At the r²SCAN+rVV10 level, the (001) surface plane of indium tin antimonide (InSn₂Sb) (I-42d, no. 122) (top layer InSb, then 2 Sn and, on the other side, top layer 2 Sn, then InSb) shows a mean surface excess energy per unit area of 0.58 J m⁻² and a mean surface stress (fxx + fyy)/2 (tension positive) of 0.7 N/m.

At the r²SCAN+rVV10 level, the (10-10) surface plane of Ge₃Te₂Se (P3m1, no. 156) (top layer GeSe, then GeTe and, on the other side, top layer GeTe, then GeTe) shows a mean surface excess energy per unit area of 0.52 J m⁻² and a mean surface stress (fxx + fyy)/2 (tension positive) of 0.8 N/m.